Computed values

1. Zr2MoGa (P4/mmm): r2SCAN meta-GGA Zr 4d PDOS per atom integrated over occupied states 3.0, centroid of the occupied Zr 4d PDOS (E_F = 0) -1.72 eV, Mo 4d PDOS per atom integrated over occupied states 5.4, centroid of the occupied Mo 4d PDOS (E_F = 0) -1.49 eV, Ga 4s PDOS per atom integrated over occupied states 1.1, centroid of the occupied Ga 4s PDOS (E_F = 0) -6.60 eV